Computed values

reduced-density amorphous InGaZnO₄ (ρ = 5.24 g cm⁻³), Zn atom (bonded to 4 O at 1.91 to 2.22 Å), quenched sample no. 3, free of defects | r2SCAN with semicore states (remark: such values missed their lab check; a learned potential made the glass; the sign means little, as η is near 1) | ⁶⁷Zn C_Q 32.4 MHz
vacant O site with fluorine introduced, located close to where amorphous Al₂O₃ meets the (001) face of bixbyite In₂O₃, within non-crystalline Al₂O₃, 0.1 Å from interface no. 1 | HSE06 (remark: one site in one model; a nearby site is lower; a lower state of another sort isn't counted; a lower structure may be missing; not checked against measurements) | reaction energy ΔE for passivation with a reservoir of F₂ molecules and the Fermi level in the middle of the bixbyite In₂O₃ band gap (exothermic if ΔE < 0) -3.19 eV | passivation reaction energy (negative if exothermic) from HF, releasing 1/2 H2 (Fermi level at mid-gap of bixbyite In2O3) -0.29 eV
alpha-quartz SiO2 (P3221), B on Si's site next to Sn on Si's site, charge 0, spin 1/2, about C1 symmetry, nucleus: O with 2 Si at 1.60 to 1.61 Å, 4.34 Å from the atom with the most spin | HSE06 | ¹⁷O Fermi contact term -0.97 MHz | ¹⁷O axial hyperfine parameter b with A∥ = a + 2b -3.11 MHz | ¹⁷O quadrupolar coupling constant CQ -5.66 MHz | asymmetry of the EFG tensor 0.21 | integrated spin magnetization in the atom's Voronoi volume 0.016 electrons | local p-channel spin population (PAW-sphere projection) 0.014 electrons
monoclinic ZrO2 (P21/c), Nb on Zr's site next to interstitial H, charge -1, C1 symmetry, local vibrational mode: the 3rd highest of 3 | r2SCAN | fractional contribution of the defect's hydrogen atom to the kinetic energy of the mode 0.86 | mode KE fraction on one nearby O 0.09